First-principles data

TaV2WTe8 (Imm2)
functional: rVV10
E_f: -0.16 eV/atom

Zr3SeS (Cmcm)
functional: LDA
remark: doubtful: it includes the strain energy of another functional's geometry
E_f: -1.26 eV/atom

red lead (Pb₃O₄)
functional: BEEF-vdW
remark: doubtful: it includes the strain energy of another functional's geometry
E_f: -1.09 eV/atom
experimental value: formation enthalpy -718.4 kJ/mol (298.15 K)

CsMgInAs₂ (#12)
functional: r²SCAN
E_f: -0.68 eV/atom

Bi₈O₈TeS₃ (#12)
functional: GGA-PBEsol
E_f: -1.02 eV/atom

GaAlS3 (R3c)
functional: LDA
E_f: -0.98 eV/atom

Cs2SeTe2 (Cmc21)
functional: HSE
E_f: -0.84 eV/atom

Co₂NiSi₃ (#164)
functional: GGA-PBEsol
E_f: -0.49 eV/atom

Ru₂Sn₃Pb (#42)
functional: OFR2
E_f: -0.02 eV/atom

IrCo3Si2 (Pmc21)
functional: HSE
remark: doubtful: it includes the strain energy of another functional's geometry
E_f: -0.38 eV/atom

KIrS₂ (#164)
functional: GGA-PBEsol
E_f: -0.77 eV/atom

FeCo3Ge (Cmcm)
functional: LDA
remark: doubtful: it includes the strain energy of another functional's geometry
E_f: -0.10 eV/atom

TlInCl₆ (#5)
functional: rev-vdW-DF2
E_f: -1.03 eV/atom

Ca₂MnI₆ (#148)
functional: rVV10
E_f: -1.56 eV/atom

Mn₂NiO₈ (#147), atomically thin sheet, 1 layer
functional: r2SCAN+rVV10
E_f: -1.16 eV/atom

RbCrSe₂ (#164)
functional: mBEEF
remark: doubtful: it includes the strain energy of another functional's geometry
E_f: -0.99 eV/atom

CeSn (#194)
functional: r²SCAN
E_f: -0.38 eV/atom

BaScAuTe3 (P21/m)
functional: rev-vdW-DF2
remark: doubtful: it includes the strain energy of another functional's geometry
E_f: -1.13 eV/atom

Ca₂PbI₆ (#162), atomically thin sheet, 1 layer
functional: vdW-DF3-opt1
remark: doubtful: it includes the strain energy of another functional's geometry
E_f: -1.60 eV/atom

rock-salt YS (Fm-3m)
functional: HSE
remark: doubtful: it includes the strain energy of another functional's geometry
E_f: -2.21 eV/atom

CaLa₂Au₆ (#191)
functional: HSE
E_f: -0.76 eV/atom

ordered Ba₀.₅Sr₀.₅MgBi₂ (#107)
functional: PBEsol+D3(BJ)
remark: doubtful: it includes the strain energy of another functional's geometry
E_f: -0.71 eV/atom

Ga₃Al₄N₇ (#166)
functional: r²SCAN
E_f: -0.89 eV/atom

RbKLiAs (P21/m)
functional: HSE
remark: doubtful: it includes the strain energy of another functional's geometry
E_f: -0.50 eV/atom